Computed values

compound  symmetry  method  mean Au Bader volume [Å^3]  mean Sn Bader volume [Å^3]  mean Sb Bader volume [Å^3]
Au5Sn2Sb2  C2/m  r2SCAN+rVV10  24.4  21.0  24.2